crystal & case & theory & remark & result \\
\hline
bare (100)-oriented copper surface & ordered monolayer of the phosphonic acid C12H27O3P (R-PO(OH)2 → RPO3* + H2, R = dodecyl), 5.26 molecules/nm², 2 per cell & optB88-vdW on rev-vdW-DF2 geometries & this kind of calculation missed its lab check; such changes were mostly too negative; noisy by about 0.05 eV & change in work function on coating 0.41 eV \\
bare m-HfO2(-111) surface & ordered monolayer of the phosphonic acid C12H11O3P (R-PO(OH)2 → RPO3H* + H*, R = biphenyl-4-yl, H* on a surface anion), 2.29 molecules/nm², 1 per cell & r2SCAN+rVV10 on rev-vdW-DF2 geometries & this kind of calculation missed its lab check; such changes were mostly too negative & change in work function on coating (the step in the vacuum level, with no band bending) -0.97 eV \\
bare W(110) & ordered monolayer of the amine C10H6F17N (R-NH2 → RNH2*, R = 1H,1H,2H,2H-perfluorodecyl), 2.36 molecules per nm², 1 per cell & BEEF-vdW on rev-vdW-DF2 geometries & this kind of calculation missed its lab check; such changes were mostly too negative & change in work function on coating -1.24 eV \\
surface-hydroxylated alpha-Al2O3(0001) with bridged OH groups at an areal density of 15.3 nm⁻² & ordered monolayer of the silanetriol C4H12O3Si (O-H* + R-Si(OH)3 → O-Si(OH)2R* + H2O, R = butyl), 3.41 molecules/nm², 2 per cell & BEEF-vdW on rev-vdW-DF2 geometries & this kind of calculation missed its lab check; such changes were mostly too negative; the silanes aren't cross-linked & change in work function on coating (the step in the vacuum level, with no band bending) 1.63 eV \\
clean (100) facet of TiN & ordered monolayer of the phosphonic acid C18H39O3P (R-PO(OH)2 → RPO3* + H2, R = octadecyl), 3.74 molecules/nm², 1 per cell & rev-vdW-DF2 & this kind of calculation missed its lab check; such changes were mostly too negative & change in work function on coating 0.63 eV \\
bare (110)-oriented molybdenum surface & ordered monolayer of the alcohol C18H38O (R-OH → RO* + ½ H2, R = octadecyl), 3.58 molecules/nm², 1 per cell & r2SCAN+rVV10 on rev-vdW-DF2 geometries & this kind of calculation missed its lab check; such changes were mostly too negative & change in work function on coating -1.87 eV \\
clean (111) facet of Cu2O & ordered monolayer of the phosphonic acid C11H25O4P (R-PO(OH)2 → RPO3H* + H*, R = 11-hydroxyundecyl, H* on a surface anion), 3.23 molecules/nm², 1 per cell & optB88-vdW on rev-vdW-DF2 geometries & this kind of calculation missed its lab check; such changes were mostly too negative; a non-stoichiometric surface may be more stable; includes a rearrangement of the surface & change in work function on coating (the step in the vacuum level, with no band bending) -0.84 eV \\
bare (0001)-oriented cobalt surface & ordered monolayer of the phosphonic acid C12H27O3P (R-PO(OH)2 → RPO3H* + ½ H2, R = dodecyl), 4.76 molecules/nm², 1 per cell & optB88-vdW on rev-vdW-DF2 geometries & this kind of calculation missed its lab check; such changes were mostly too negative; noisy by about 0.05 eV & change in work function on coating -1.55 eV \\